Relaxed structures from a DFT study of the reaction N-H* + MnCp2 → N-Mn(C5H5)* + CpH (first ligand exchange) on β-Si3N4(0001) with 6.0 NH2 and 6.0 NH per nm²

They can include metastable forms and reference structures, such as a clean host or a free molecule. Learned potentials proposed many of the starting structures, and made any amorphous part.

A slab (C5H49MnN69Si45, net moment 5 μB), relaxed in r2SCAN+rVV10 with the first 60 atoms held:
169
Lattice="13.1581 0 0 -6.5791 11.3953 0 0 0 27.5" pbc="T T F"
H 10.907 0.976 6
H 6.859 1.361 6
H 1.971 1.461 6
H 4.328 4.775 6
H 0.28 5.159 6
H 8.55 5.26 6
H -2.251 8.573 6
H 6.859 8.958 6
H 1.971 9.058 6
H 4.546 1.866 6.36
H -0.657 2.727 6.36
H 9.268 3.005 6.359
H -2.033 5.664 6.36
H 5.922 6.525 6.36
H 2.69 6.803 6.359
H 4.546 9.463 6.36
H -0.657 10.323 6.36
H -3.89 10.602 6.359
N 8.772 0 7.197
Si 10.487 0.212 7.197
Si 7.731 1.378 7.197
Si 1.52 2.207 7.197
N -0.203 2.392 7.197
N 4.609 2.426 7.197
N 8.752 2.779 7.197
N 2.193 3.798 7.197
Si 3.908 4.011 7.197
Si 1.152 5.177 7.197
Si 8.099 6.006 7.197
N -1.97 6.225 7.197
N 6.376 6.19 7.197
N 2.173 6.577 7.197
N -4.386 7.597 7.197
Si -2.672 7.809 7.197
Si 7.731 8.975 7.197
Si 1.52 9.804 7.197
N -0.203 9.989 7.197
N 4.609 10.023 7.197
N -4.406 10.375 7.197
N 4.386 0 8.649
N 10.985 1.02 8.649
N 1.97 1.372 8.649
N 6.782 1.406 8.649
Si 5.059 1.591 8.649
Si -1.152 2.42 8.649
Si 9.251 3.586 8.649
N -2.193 3.798 8.649
N 4.406 4.818 8.649
N 0.203 5.205 8.649
N 8.549 5.171 8.649
Si -1.52 5.39 8.649
Si 5.427 6.218 8.649
Si 2.672 7.384 8.649
N 4.386 7.597 8.649
N -2.173 8.617 8.649
N 1.97 8.969 8.649
N 6.782 9.003 8.649
Si 5.059 9.188 8.649
Si -1.152 10.017 8.649
Si -3.908 11.183 8.649
N 8.772 0.001 10.138
Si 10.493 0.2 10.102
Si 7.738 1.39 10.103
Si 1.506 2.208 10.102
N -0.22 2.39 10.095
N 4.619 2.413 10.095
N 8.759 2.792 10.094
N 2.193 3.798 10.132
Si 3.915 3.999 10.102
Si 1.16 5.19 10.102
Si 8.085 6.006 10.102
N -1.963 6.211 10.095
N 6.36 6.19 10.095
N 2.181 6.591 10.095
N -4.387 7.597 10.132
Si -2.665 7.797 10.102
Si 7.738 8.987 10.102
Si 1.505 9.804 10.105
N -0.219 9.989 10.093
N 4.618 10.011 10.094
N -4.399 10.389 10.095
N 4.385 0 11.647
N 10.989 1.001 11.557
N 1.952 1.375 11.556
N 6.797 1.417 11.56
Si 5.075 1.585 11.556
Si -1.164 2.408 11.556
Si 9.246 3.601 11.555
N -2.194 3.798 11.649
N 4.413 4.801 11.557
N 0.216 5.217 11.556
N 8.531 5.174 11.557
Si -1.504 5.385 11.556
Si 5.416 6.208 11.557
Si 2.665 7.404 11.557
N 4.386 7.598 11.65
N -2.17 8.6 11.556
N 1.953 8.976 11.557
N 6.795 9.017 11.557
Si 5.076 9.183 11.554
Si -1.163 10.005 11.554
Si -3.912 11.198 11.556
N -0.154 2.424 12.935
N 4.557 2.451 12.935
N 8.756 2.719 12.935
N 6.423 6.221 12.938
N -2.017 6.25 12.937
N 2.179 6.517 12.935
N -0.157 10.019 12.93
N 4.561 10.05 12.936
N -4.403 10.322 12.939
Si 10.478 0.228 13.02
Si 7.719 1.361 13.026
Si 1.539 2.209 13.018
Si 3.897 4.026 13.019
Si 1.145 5.161 13.019
Si 8.117 6.008 13.019
Si -2.679 7.824 13.02
Si 7.725 8.96 13.02
Si 1.532 9.778 13.046
N 2.193 3.798 13.185
N -4.385 7.598 13.187
N 2.194 11.391 13.228
H 4.137 1.818 13.616
H 9.514 2.685 13.614
H -0.492 3.103 13.615
H -2.427 5.618 13.624
H 2.932 6.478 13.621
H 6.081 6.896 13.621
H 4.141 9.409 13.61
H -3.645 10.277 13.619
H -0.509 10.668 13.63
N 10.946 1.135 14.412
N 6.708 1.314 14.425
N 2.097 1.376 14.427
N 4.342 4.925 14.428
N 0.143 5.092 14.428
N 8.673 5.17 14.427
N -2.234 8.722 14.43
N 6.722 8.895 14.43
H 11.924 1.345 14.549
H 6.029 2.054 14.532
N 2.032 9.004 14.478
H 1.789 0.423 14.559
H 8.348 4.222 14.555
H 5.322 5.127 14.559
H -0.512 5.849 14.561
H 1.815 8.018 14.552
H -1.25 8.905 14.573
H 6.067 9.652 14.564
H 10.461 0.962 15.28
H 7.185 1.112 15.293
H 2.034 1.91 15.282
H 3.913 4.599 15.283
H 0.648 4.892 15.28
H 8.603 5.703 15.283
H -2.673 8.397 15.281
H 7.223 8.685 15.282
Mn 2.375 10.156 15.95
H 8.883 1.649 16.929
C 8.852 0.647 17.333
H 6.665 0.23 17.5
H 11.017 0.156 17.613
C 1.105 11.304 17.657
C 3.402 11.256 17.697
C 2.923 10.037 18.244
C 1.508 10.07 18.218
H 3.534 9.23 18.621
H 0.849 9.283 18.552
